First-principles data

IrGe2 (space group Cmce) was studied in r²SCAN, where its real permittivity ε′ at 633 nm equals 2.7 and its absorptive part ε2 of the complex permittivity for 633 nm light equals 17. tetragonal Mn2RuIr (space group P4/mmm) was studied in r²SCAN, where its Drude plasma energy ħΩ_p equals 5.59 eV, its Fermi velocity vF (rms) equals 4.80 ×10⁵ m/s, its ρ0λ product equals 8.32 ×10⁻¹⁶ Ω m², its lowest plasma frequency ωp equals 4.47 eV, its Drude plasma energy (maximum over directions) equals 6.07 eV and its resistivity–mean free path product along the best axis equals 7.16 ×10⁻¹⁶ Ω m². trigonal PaO2F (space group P3m1) was studied in r2SCAN shifted to the HSE06 gap+SOC, where its ordinary refractive index at 589 nm equals 2.00 and its nc(589 nm) equals 2.18. Within r2SCAN+rVV10, orthorhombic CoTaSe4 (space group Pmn2_1) is found to have a Drude plasma energy ħΩ_p of 0.49 eV, a Fermi velocity vF (rms) of 1.52 ×10⁵ m/s, a ρ0λ product of 351 ×10⁻¹⁶ Ω m², a lowest plasma frequency ωp of 0.18 eV, a Drude plasma energy (maximum over directions) of 0.75 eV and a resistivity–mean free path product along the best axis of 161 ×10⁻¹⁶ Ω m². LaMgZn17 (space group R3m) was studied in r²SCAN, where its shortest Zn–Zn distance equals 2.56 Å, its nearest-neighbour Mg–Zn distance equals 2.98 Å and its nearest-neighbour La–Zn distance equals 3.18 Å. monoclinic Y2RhGa (space group P2_1/m) was studied in r²SCAN, where its calculated band-gap energy equals 0.00 eV. Within r2SCAN+rVV10, tetragonal SrSnBi2 (space group P4/mmm) is found to have a real permittivity ε′ at 633 nm of -20 and an absorptive part ε2 of the complex permittivity for 633 nm light of 16. Within r²SCAN, tetragonal NaNdTiO4 (space group P4/nmm) is found to have a compression modulus of 126 GPa. orthorhombic CrPN3 (space group Amm2) was studied in r²SCAN, where its ρλ figure of merit along the worst transport axis equals 131 ×10⁻¹⁶ Ω m². Within r2SCAN+U+rVV10, Cs2MgMnCl6 (space group Fm-3m) is found to have a formation energy per atom of -2.12 eV/atom. Within r²SCAN, monoclinic K3LiAuO4 (space group C2/c) is found to have a formation energy per atom of -1.24 eV/atom. Within r²SCAN, double perovskite Sr2CuWO6 is found to have an electron effective mass m* of 2.40 m_e. PbN2Cl2 (space group C2/m) was studied in r2SCAN+rVV10, where its calculated minimum direct band gap equals 3.98 eV and its calculated band gap in the presence of spin-orbit coupling equals 2.88 eV. tetragonal CsEuI3 (space group P4/mbm) was studied in r2SCAN+rVV10, where its V/N equals 48.1 Å^3/atom. Within r2SCAN+rVV10, monoclinic Li3Pb2USe6 (space group C2/m) is found to have a ΔE_hull of 8 meV/atom, a cohesion energy of 3.93 eV/atom, a D_calc of 6.48 g/cm^3 and an energy of formation including the spin-orbit interaction of -1.124 eV/atom. monoclinic La2In3Si2 (space group C2/m) was studied in r²SCAN, where its shortest Si–Si distance equals 2.34 Å, its nearest-neighbour In–Si distance equals 2.89 Å and its nearest-neighbour La–Si distance equals 3.14 Å.